Simulation summary

* BaSrGaNbO6 (1 1 0) surface [F-43m]: r2SCAN ionisation energy 6.2 eV
* Bi5Ge2O12 [C2/m]: r2SCAN mean atomic volume 14 Å3/atom
* Zn2AuGaTe4 [I-42m], temperature: 300: r2SCAN lattice thermal conductivity along the most conductive direction at 300 K (BTE, r2SCAN) 1.58 W/(m K), lattice contribution to the thermal conductivity at 300 K (directional average, single isotope per element, r2SCAN + BTE) 1.49 W/(m K), four-phonon scattering rate of heat-carrying phonons normalized to their total rate at 300 K (Boltzmann equation, r2SCAN functional) 27.4 %, phonon mean-free-path at a normalised accumulated thermal conductivity of 0.5 at 300 K (Peierls–Boltzmann equation, r²SCAN) 28.1 nm, r2SCAN-BTE κl ∥ a at 300 K 1.58 W/(m K), lattice thermal conductivity along the b axis at 300 K (BTE, r2SCAN) 1.58 W/(m K)
* ZnAl3As3S [Pmn21], (210) surface: r2SCAN surface energy per unit area 0.7 J m⁻²
* Sr2AlRhO6 (1 1 1) surface [Cm]: r2SCAN surface energy per unit area 1.2 J m⁻²
* ZnSiAs2 (zinc silicon arsenide) [Pmc21]: G₀W₀@r2SCAN (with r2SCAN's spin-orbit coupling added) theoretical minimum direct band gap (G0W0+SOC) 1.15 eV, theoretical energy difference between the lowest direct and fundamental quasiparticle gaps (G₀W₀ including spin–orbit coupling) 0.07 eV
* Cs6Rb3AuO [Cmcm], spin polarization neglected: r2SCAN mean atomic volume 76 Å3/atom
* Zn2Ti3O8 [P31c]: r2SCANh ε∞ 4.74, lowest zone-centre optical mode frequency 76 cm^-1, ω_max(Γ) with LO–TO splitting 784 cm^-1